Compound & Space group & Method & Volume per atom [Å3/atom] \\
\hline
Nb3Bi3Sr2O14 & P-1, #2 & DFT-r2SCAN & 15.6 \\